Simulation summary

At the r²SCAN on HSE06 geometries level, the (Ge_Si–Si_i) defect complex in diamond cubic silicon (charge +1, spin 1/2, about Cs symmetry, nucleus: Si with 4 Si at 2.35 to 2.38 Å, 3.06 Å from the atom with the most spin, mean of 2 alike) (remark: this charge is never the stable one; the isotropic part lacks core polarization) shows an isotropic hyperfine interaction with the ²⁹Si nucleus of -17.2 MHz and a silicon-29 dipolar hyperfine coupling constant (A∥ − A_iso)/2 of -1.63 MHz.